Computed values

YZrP2 [P4/mmm, tetragonal]; r2SCAN+D3(BJ); calculated bandgap 0.00 eV
TiIrCu4 [F-43m, cubic]; HSE06 hybrid DFT; D(E) averaged from about 0.2 eV below to about 0.2 eV above EF 0.661 states/eV per atom
Ag4Ti2SeSTe4 [Cm, monoclinic]; r2SCAN meta-GGA; enthalpy of formation -0.49 eV atom⁻¹
ZrPd3Au2 [Cmmm, orthorhombic], +2% (001) biaxial strain; EAM (force field); cell volume per atom 17.2 Å^3/atom
TiZnAl [P-6m2, hexagonal]; r2SCAN meta-GGA; frequency of the lowest Γ-point optical mode (negative values denote imaginary frequencies) 108.1 cm^-1; phonon-limited basal-plane resistivity at 300 K 52.66 μΩ·cm; phonon-limited electrical resistivity ρc at 300 K 14.45 μΩ·cm; electron-phonon coupling parameter 0.242; conduction-electron mean free path at 300 K 8.207 nm
Sr4Ga2Al [R-3m, rhombohedral]; r2SCAN meta-GGA; D(E) averaged from about 0.2 eV below to about 0.2 eV above EF 0.744 states/eV per atom
WNbS3Te [P3m1, trigonal]; GGA-PBEsol (remark: doubtful: it includes the strain energy of another functional's geometry); enthalpy of formation -0.81 eV atom⁻¹
TiWCu [P4/nmm, tetragonal]; r2SCAN meta-GGA; cell volume per atom 14.6 Å^3/atom
Hf3ZrSe8 [P-3m1], at 1 GPa; N12; calculated minimum direct band gap 1.002 eV
CsKPdCl4 [Pmmm]; PET-MAD-S 1.6 (machine-learned potential); cell volume per atom 33.1 Å^3/atom
LaYO4 [Cm, monoclinic]; HSE06 hybrid DFT; calculated bandgap 5.52 eV
half-Heusler lithium zinc antimonide; PET-OMAD-S (machine-learned potential); incompressibility 52 GPa